Simulation summary

- orthorhombic Fr2NaAlP2 [Ibam]: r2SCAN+rVV10 effective electron mass in the a direction 0.19 m_0, b-axis electron effective mass 0.20 m_0, c-axis electron effective mass 0.20 m_0